Calculated properties

Within LDA on r2SCAN+rVV10 geometries, the (110) 180° domain wall in orthorhombic Pca21 HfO2 (with the tetragonal pattern reversed and the polar layers in register) (remark: not checked against measurements) is found to have a domain wall energy density of 165.3 mJ/m².
the gas-phase reaction Ag(hfac)(NH3) → Ag(hfac) + NH3 (hfac: hexafluoroacetylacetonato) was studied in a collision-limit estimate on CCSD(T)//PBE0-D3(BJ) (remark: not checked against measurements), where its common logarithm of an upper bound on the high-pressure-limit rate constant in s⁻¹ at 200 °C equals 4.9, its common logarithm of an upper bound on the high-pressure-limit rate constant in s⁻¹ at 300 °C equals 7.0 and its common logarithm of an upper bound on the high-pressure-limit rate constant in s⁻¹ at 400 °C equals 8.5.
SiH2Cl2 adsorbed on the clean GaN(10-10) surface (molecular adsorbate, areal density 1.01 nm⁻²) was studied in rev-vdW-DF2//r2SCAN+rVV10 (remark: not checked against measurements; at best metastable, as a reacted form is lower in r2SCAN+rVV10), where its adsorption energy E_ads (negative = exothermic) equals -0.61 eV.
Within transition-state theory on PBE0-D3(BJ), the gas-phase reaction P(OEt)3 + NH3 → P(NH2)(OEt)2 + EtOH (remark: not checked against measurements; the barrier from the reactants' complex may be much higher) is found to have a log10(k′/s⁻¹), with k′ the pseudo-first-order rate constant at 100 Pa co-reactant and 200 °C of -20.1, a log10(k′/s⁻¹), with k′ the pseudo-first-order rate constant at 100 Pa co-reactant and 300 °C of -16.3 and a log10(k′/s⁻¹), with k′ the pseudo-first-order rate constant at 100 Pa co-reactant and 400 °C of -13.5.
Within PBE0-D3(BJ)//ωB97X-D3(BJ), the gas-phase ligand exchange SiHCl3 + Al(C2H5)3 → SiCl3CH2CH3 + AlH(C2H5)2 (remark: not checked against measurements) is found to have an enthalpic barrier at 298 K from infinitely separated reactants along the singlet reaction path of 54.7 kJ/mol.
a slab model of the orthorhombic Pca21 Hf0.5Zr0.5O2 (001) surface (free-standing, 2 cation layers) (polar axis along c, alternating Hf and Zr planes, 2 H2O adsorbed on each surface and 1 H⁺ transferred from the positive to the negative surface per 26 Å² cell) was studied in one-shot HSE06 on r2SCAN+rVV10 orbitals and geometries (remark: not checked against measurements), where its surface energy per unit area (mean of both faces, relative to the crystal and free H2O at 0 K) equals -0.10 J/m^2, its formation energy relative to monoclinic P21/c bulk and gas-phase H2O at 0 K equals -11.3 meV per cation and its bulk energy difference ΔE, parent phase minus monoclinic (P21/c) phase equals 66.7 meV per cation.
Bi at the fcc Cu Σ9 (221)[1-10] symmetric tilt GB (one solute per 0.77 nm² of boundary area) was studied in r2SCAN (remark: not checked against measurements), where its E(solute at its as-cleaved free-surface site) − E(solute on a substitutional site in bulk Cu) equals -2.73 eV.
BF3/a-SiO2 (dried surface, strained exposed Si, 1.4 free OH nm⁻²) (molecular adsorbate, areal density 0.69 nm⁻²) was studied in r2SCAN+rVV10 (remark: one small patch, and a learned potential made the glass; the surface is metastable, as it has a lower form; at best metastable, as a reacted form is lower in r2SCAN+rVV10), where its deformation energy of the surface equals 0.49 eV, its molecular deformation energy on adsorption equals 1.20 eV, its adsorbate-surface interaction energy relative to the deformed fragments equals -2.48 eV, its Ec^nl contribution to E_ads equals -0.24 eV, its ZPE change on adsorption equals 0.02 eV and its highest harmonic vibrational frequency of the adsorbate equals 1203 cm^-1.